DFT results

compound  space group  theory  DOS(E_F) [per eV per atom]
AlCo2La6  Immm, #71  DFT (r2SCAN)  0.88